First-principles data

NiCoO2 (space group R-3m) / rigid-ion Morse (force field) / volume per atom 13.2 Å3/atom
InSc2N3(10-10) surface (space group #164), 8.4 Å film / GGA-PBEsol / surface energy per unit area 2.92 J m-2
NiCoSi4(11-20) surface (space group #166), 3.7 Å film / GGA-PBE (remark: doubtful: it includes the strain energy of another functional's geometry) / surface energy per unit area 1.52 J m-2
Cs2PdPt2S4 (space group C2/m) / GGA-PBEsol / ΔH_f -0.79 eV per atom
rock-salt SnTe(1 1 0) surface, 4.5 Å film / r²SCAN / ⟨d_NN⟩ 2.956 angstrom / distance between the top and bottom atomic planes of the slab 2.024 angstrom / minimum distance between any two atoms 2.956 angstrom
GaInS3 (space group #161), neutral point defect Va(Ga), 40-atom cell, from the pure elements / GGA-PBEsol (remark: doubtful) / E_f 4.54 eV
TiOBr (space group #59) / LDA / electronic DOS in a window of about ±0.4 eV centered on the Fermi energy 0.539 states/eV per atom
Heusler ZnNi2Ge, neutral point defect Va(Ge), 32-atom cell / revPBE / electronic DOS in a window of about ±0.4 eV centered on the Fermi energy 0.522 states/eV per atom
ZnMgO2(11-20) surface (space group #166), 9.1 Å film / LDA (remark: doubtful: it includes the strain energy of another functional's geometry) / surface energy per unit area 2.05 J m-2
Zn2AsI(11-20) surface (space group #156), 8.3 Å film / HSE06@PBE / theoretical E_g 2.42 eV
BiLaO2I2, point defect As(Bi) in a sheet, 1 in 4 / GGA-PBE (remark: doubtful) / ionisation energy 6.41 eV
PdTiSi2 (space group #31) / r²SCAN / electronic DOS in a window of about ±0.2 eV centered on the Fermi energy 0.381 states/eV per atom